## cesium octafluororhenate(VII) [P4/nmm, #129], free holes
HSE06+SOC results
remark: The holes are so heavy that they may hop rather than move in bands, which the calculation assumes
Seebeck coefficient at 900 K and a carrier concentration of 1e+18 cm⁻³: 852 μV/K
Seebeck coefficient at 900 K and a carrier concentration of 1e+19 cm⁻³: 654 μV/K
Seebeck coefficient at 900 K and a carrier concentration of 1e+20 cm⁻³: 455 μV/K
Seebeck coefficient at 900 K and a carrier concentration of 1e+21 cm⁻³: 253 μV/K

## LaAs2P3 [P2_1/m, #11], free holes
HSE06+SOC results
Seebeck coefficient at 900 K and a carrier concentration of 1e+18 cm⁻³: -2 μV/K

## laurionite-type barium chloride hydroxide, conduction-band electrons
HSE06+SOC results
Seebeck coefficient at 900 K and a carrier concentration of 1e+18 cm⁻³: -585 μV/K
Seebeck coefficient at 900 K and a carrier concentration of 1e+19 cm⁻³: -389 μV/K
Seebeck coefficient at 900 K and a carrier concentration of 1e+20 cm⁻³: -208 μV/K
Seebeck coefficient at 900 K and a carrier concentration of 1e+21 cm⁻³: -104 μV/K

## TlHgAsS3 [Cmce, #64], conduction-band electrons
HSE06+SOC results
Seebeck coefficient at 900 K and a carrier concentration of 1e+21 cm⁻³: -117 μV/K

## Ba2Ca2P2S [I4/mmm], holes
r2SCAN+SOC results
remark: The undoped crystal's own electrons and holes change the coefficient by 10 μV/K or more up to 10¹⁹ per cm³ at 900 K, and the second set's often at heavier doping and lower temperature too. Those values hang on the gap, and on giving electrons and holes the same relaxation time. r2SCAN usually makes a gap too narrow. HSE06 gives these bands a gap of 1.13 eV
Seebeck coefficient at 900 K and a carrier concentration of 1e+18 cm⁻³: 23 μV/K

## La3Si3Cl2 [C2/m, #12], conduction-band electrons
r2SCAN+SOC results
remark: The undoped crystal's own electrons and holes change the coefficient by 10 μV/K or more up to 10²¹ per cm³ at 300 K, up to 10²¹ at 600 K and up to 10²¹ at 900 K, and the second set's often at heavier doping and lower temperature too. Those values hang on the overlap, and on giving electrons and holes the same relaxation time. r2SCAN can close a real gap. HSE06 gives these bands no gap
Seebeck coefficient at 900 K and a carrier concentration of 1e+18 cm⁻³: -26 μV/K
Seebeck coefficient at 900 K and a carrier concentration of 1e+19 cm⁻³: -26 μV/K
Seebeck coefficient at 900 K and a carrier concentration of 1e+20 cm⁻³: -26 μV/K

## ilmenite sodium metabismuthate [R-3, #148], free holes
HSE06+SOC results
remark: The holes are so heavy that they may hop rather than move in bands, which the calculation assumes
Seebeck coefficient at 900 K and a carrier concentration of 1e+18 cm⁻³: 933 μV/K
Seebeck coefficient at 900 K and a carrier concentration of 1e+19 cm⁻³: 735 μV/K
Seebeck coefficient at 900 K and a carrier concentration of 1e+20 cm⁻³: 537 μV/K
Seebeck coefficient at 900 K and a carrier concentration of 1e+21 cm⁻³: 338 μV/K

## LiSrBi [Pnma, #62], conduction-band electrons
HSE06+SOC results
Seebeck coefficient at 900 K and a carrier concentration of 1e+18 cm⁻³: -47 μV/K
Seebeck coefficient at 900 K and a carrier concentration of 1e+19 cm⁻³: -385 μV/K
Seebeck coefficient at 900 K and a carrier concentration of 1e+20 cm⁻³: -262 μV/K
Seebeck coefficient at 900 K and a carrier concentration of 1e+21 cm⁻³: -103 μV/K

## Pb2(C2O4)Cl2 [C2/m, #12], free holes
HSE06+SOC results
Seebeck coefficient at 900 K and a carrier concentration of 1e+18 cm⁻³: 812 μV/K
Seebeck coefficient at 900 K and a carrier concentration of 1e+19 cm⁻³: 614 μV/K
Seebeck coefficient at 900 K and a carrier concentration of 1e+20 cm⁻³: 416 μV/K
Seebeck coefficient at 900 K and a carrier concentration of 1e+21 cm⁻³: 219 μV/K

## CoAuS2 [P6_3/mmc, #194], free holes
r2SCAN+SOC results
remark: The undoped crystal's own electrons and holes change the coefficient by 10 μV/K or more up to 10¹⁹ per cm³ at 600 K and up to 10²⁰ at 900 K, and the second set's often at heavier doping and lower temperature too. Those values, of which some even have their sign reversed, hang on the gap, and on giving electrons and holes the same relaxation time. r2SCAN usually makes a gap too narrow. HSE06 gives these bands a gap of 1.17 eV
Seebeck coefficient at 900 K and a carrier concentration of 1e+18 cm⁻³: -164 μV/K
Seebeck coefficient at 900 K and a carrier concentration of 1e+19 cm⁻³: -73 μV/K

## dicesium cerium hexachloride [P-3m1, #164], conduction-band electrons
r2SCAN+SOC results
remark: The undoped crystal's own electrons and holes change the coefficient by 10 μV/K or more up to 10¹⁹ per cm³ at 900 K, and the second set's often at heavier doping and lower temperature too. Those values, of which some even have their sign reversed, hang on the gap, and on giving electrons and holes the same relaxation time. r2SCAN usually makes a gap too narrow. HSE06 gives these bands a gap of 3.09 eV; The electrons are so heavy that they may hop rather than move in bands, which the calculation assumes
Seebeck coefficient at 900 K and a carrier concentration of 1e+21 cm⁻³: -391 μV/K

## WAl5 [P6_322, #182], free holes
HSE06+SOC results
Seebeck coefficient at 900 K and a carrier concentration of 1e+18 cm⁻³: -1 μV/K
Seebeck coefficient at 900 K and a carrier concentration of 1e+19 cm⁻³: -1 μV/K
Seebeck coefficient at 900 K and a carrier concentration of 1e+20 cm⁻³: -1 μV/K
Seebeck coefficient at 900 K and a carrier concentration of 1e+21 cm⁻³: -1 μV/K